r2SCAN meta-GGA predicts that NiBiTe [Pmn21] has a density of states within about 0.2 eV of the Fermi level of 0.587 states/eV per atom. PET-MAD-S 1.6 (machine-learned potential) predicts that tetragonal Cs2SCl4Br2 [I4/mmm] has a volume of 31.8 Å³ per atom. DFT-LDA predicts that Ti4C2GeZn [P-6m2] has a density of states within about 0.2 eV of the Fermi level of 0.526 states/eV per atom. DFT-LDA predicts that tetragonal Rb2ZnGeSe4 [I-42m] has a volume of 26.1 Å³ per atom. PET-OMAD-S (machine-learned potential) gives tetragonal Sc3AgGa2 [P4/mmm] an elastic constant C44 of 63.73 GPa, a Poisson's ratio (Hill average) of 0.331, a longitudinal speed of sound in a polycrystal of 4.660 km/s, a transverse speed of sound in a polycrystal of 2.342 km/s and an elastic Debye temperature of 295.3 K. HISS predicts that cubic Hf3Pb [Pm-3m] has a volume of 22.3 Å³ per atom. SevenNet-0 (machine-learned potential) predicts that trigonal Sn2Ge9C [P3m1] (remark: doubtful: it relaxed to a cell whose proportions differ from the given one's by over 8%) has a shear modulus (Hill average) of 7.91 GPa, a Young's modulus (Hill average) of 22.44 GPa, an elastic constant C11 of 46.46 GPa, an elastic constant C12 of 38.00 GPa, an elastic constant C13 of 45.68 GPa and an elastic constant C33 of 97.01 GPa. GGA-PBEsol gives tetragonal LiCa2SbO [P4/mmm] a volume of 19.4 Å³ per atom.